{"compound": "α-cristobalite SiO2(101) slab with single (Q3) silanols at a coverage of 4.9 nm⁻²", "system": "surface O atom (bonded to H and Si, and to Hf of the adsorbate; 0.1 Å above the adsorbate-free surface's top heavy atom) beside the adsorbed product of the step O-Hf(NEtMe)2(OH)* + H2O → O-Hf(NEtMe)(OH)2* + HNEtMe (earlier: Hf(NEtMe)4 binds at O-H and loses NEtMe as HNEtMe, then H2O replaces the grafted group's NEtMe with OH, releasing HNEtMe), areal coverage of 0.61 per square nanometer", "method": "HSE06 ΔSCF on r2SCAN+rVV10 geometries", "remark": "its lab check passed, but had no case like this; the product may have lower forms", "core-level O 1s binding energy (from the vacuum level of the adsorbate-free surface, calibrated to one measured line) [eV]": 539.48, "core-level O 1s binding-energy shift (relative to the substrate's own line) [eV]": 1.53}
{"compound": "amorphous InGaZnO4 (cooled at 270 K/ps)", "system": "In atom (bonded to 6 O at 2.05 to 2.32 Å), defect-free, quenched sample 6", "method": "r2SCAN with semicore states", "remark": "such values missed their lab check, which had only other elements; a learned potential made the glass", "quadrupole coupling C_Q of ¹¹⁵In [MHz]": 184}